- gas-phase dissociative ionization e⁻ + SiCl2(OMe2) → SiCl2⁺ + Me2O + 2 e⁻: B2GP-PLYP-D3(BJ)//ωB97X-D3(BJ) (remark: not checked against measurements) 0 K thermochemical threshold energy 10.18 eV